Simulation summary

* zinc blende ZnS [F-43m], -1.6% uniaxial strain parallel to [001]: PET-OMAD-S (machine-learned potential) strain-induced change in total energy 0.791 meV per atom, uniaxial stress σ (positive in tension) -0.839 GPa
* WSTe, nanosheet, -0.5% equibiaxial in-plane strain: PET-MAD-S 1.6+D3(BJ) (machine-learned potential) (remark: without LO-TO splitting) highest phonon wavenumber at q = 0 (without LO–TO splitting) 384 cm-1